hydroxylated bixbyite Y2O3(111), with 3.1 bridging OH per nm², surface Y atom (bonded to 5 O, and to S of the adsorbate; 1.5 Å below the adsorbate-free surface's top heavy atom) beside reacted EtSH (split into C2H5S (on Y) and H (on O)), coverage 0.52 per nm²
functional: PBEsol ΔSCF on r2SCAN+rVV10 geometries
remark: its lab check passed, but had no case like this; its calibration, in a metal, may not carry over; other products may be lower; less sure for a transition metal in a compound
Y 3d5/2 BE (vs. E_vac of the adsorbate-free surface, one-point calibration to experiment): 160.12 eV